Computed values

When Al3 Sc1 (Pm-3m, cubic) (L12 structure, in shear on (111) along [11-2], other stresses relaxed) is calculated with r2SCAN, the distance between the Al-Sc neighbours that the load stretches most (at 17.5% shear strain) is 3.194 Å, the distance between the Al-Sc neighbours that the load stretches most (at 21% shear strain) is 3.262 Å, the distance between the Al-Sc neighbours that the load stretches most (at 22.8% shear strain) is 3.296 Å and the distance between the Al-Sc neighbours that the load stretches most (at 24.5% shear strain) is 3.326 Å.